{"compound": "Al2Fe3Si", "space_group": "#164", "method": "PBEsol+SOC", "net magnetic moment μ [Bohr magnetons per atom]": 0.15}
{"compound": "Cu3Ti2", "space_group": "#139", "method": "DFT-PBEsol", "net magnetic moment μ [Bohr magnetons per atom]": 0.14}
{"compound": "Al3Cr", "space_group": "#139", "method": "r2SCAN+rVV10", "net magnetic moment μ [Bohr magnetons per atom]": 0.00}
{"compound": "AgAuTi", "space_group": "#107", "system": "in the ScAuAg lattice", "method": "DFT (LDA)", "net magnetic moment μ [Bohr magnetons per atom]": 0.08}
{"compound": "GaRuU", "space_group": "#189", "system": "[0001] axis strained by +2.25%, remaining dimensions unchanged", "method": "DFT (r2SCAN)", "net magnetic moment μ [Bohr magnetons per atom]": 0.66}
{"compound": "Co3Pt2Mn", "space_group": "#12", "system": "+1.5% [010] uniaxial strain", "method": "DFT (r2SCAN)", "net magnetic moment μ [Bohr magnetons per atom]": 1.76}
{"compound": "Mn4Pt3", "space_group": "#146", "system": "under 10 GPa pressure", "method": "DFT-PBEsol", "remark": "not the ground state; doubtful: the cells may be in different spin or electronic states, so their differences needn't come from the stated change", "net magnetic moment μ [Bohr magnetons per atom]": 0.24}
{"compound": "CrHf2NbN4", "space_group": "C2/m", "system": "on the lattice of CrTi2NbN4", "method": "DFT-PBEsol", "net magnetic moment μ [Bohr magnetons per atom]": 0.09}
{"compound": "Ni2Pd3", "space_group": "#15", "system": "alternating spin-up and spin-down (001) planes", "method": "hybrid DFT (HSE06)", "net magnetic moment μ [Bohr magnetons per atom]": 0.00}
{"compound": "GaAlCu4O7", "space_group": "#194", "method": "DFT-PBEsol", "net magnetic moment μ [Bohr magnetons per atom]": 0.19}
{"compound": "Co8WTiTa2", "space_group": "#115", "system": "under 6 GPa pressure", "method": "LAK", "remark": "doubtful", "net magnetic moment μ [Bohr magnetons per atom]": 1.08}
{"compound": "Hf2Mn2CSi2", "space_group": "#139", "method": "hybrid DFT (HSE06)", "net magnetic moment μ [Bohr magnetons per atom]": 1.06}
{"compound": "RuNiSmGe2", "space_group": "#119", "system": "under 4.5 GPa pressure", "method": "MVS", "net magnetic moment μ [Bohr magnetons per atom]": 1.16}
{"compound": "MoVSnS6", "space_group": "#156", "system": "under 4 GPa pressure", "method": "TASK", "net magnetic moment μ [Bohr magnetons per atom]": 0.12}
{"compound": "SnCoLa2", "space_group": "#62", "method": "DFT (r2SCAN)", "net magnetic moment μ [Bohr magnetons per atom]": 0.19}
{"compound": "CoMn", "space_group": "#221", "method": "DFT (r2SCAN)", "net magnetic moment μ [Bohr magnetons per atom]": 2.03}